Computed values

According to a mean-field microkinetic model on rev-vdW-DF2 (worse than guessing on published processes), thermal ALD of Rh on Rh(111) from Rh(acac)3, then Al(CH3)3 (doses: 10 Pa for 2 s then 100 Pa for 10 s, with 5 s purges, acac: acetylacetonate) (remark: this model missed its lab check; the model has no sink for the precursor's carbon, so any that stays limits growth; saturation is unsure, as dense layers rebuild the surface; no growth of Rh, with solid C favoured; that may be false, as this functional puts deposition too far uphill; the co-reactant alone keeps depositing its own metal) has a net Rh GPC at 300 °C of 0.00 atoms/nm².